Computed values

r²SCAN with independent particles and HSE06's gap, where absorption reaches 1 per μm predicts that orthorhombic CdZnSb$_{2}$ [No. 19] (remark: by direct transitions alone, 0.29 eV above the indirect gap) has an optical absorption edge taken at α = 1 μm⁻¹ of 0.79 eV.
r²SCAN+U with independent particles and HSE06's gap, where absorption reaches 1 per μm gives rhombohedral CuFeO$_{3}$ [No. 148] (gap: HSE06, wavelength: 589, thickness: 500) (remark: by direct transitions alone, 0.09 eV above the indirect gap) an optical absorption edge taken at α = 1 μm⁻¹ of 1.82 eV.
r²SCAN with independent particles and r²SCANh's gap, where absorption reaches 1 per μm predicts that Ba3ZnTiWO9 [P3m1] (gap: own, wavelength: 589, thickness: 500) (remark: by direct transitions alone, 0.27 eV above the indirect gap) has an optical absorption edge taken at α = 1 μm⁻¹ of 4.40 eV.
r²SCAN+U with independent particles and r²SCAN+U's gap, where absorption reaches 1 per μm gives orthorhombic TbCrGeO$_{5}$ [No. 55] (gap: own, wavelength: 589, thickness: 500) (remark: by direct transitions alone, 0.27 eV above the indirect gap) an optical absorption edge taken at α = 1 μm⁻¹ of 3.70 eV.